Computed values

2H-VTe2 by LDA => near-Fermi-level density of states (DOS, window half-width ≈ 0.2 eV) 0.761 states/eV per atom, spin polarization ratio near the Fermi energy -19.10 %, largest local spin magnetic moment μ_spin 0.611 μB
Ag2Se3 [Immm] by r2SCAN+SOC => near-Fermi-level density of states (DOS, window half-width ≈ 0.2 eV) 0.321 states/eV per atom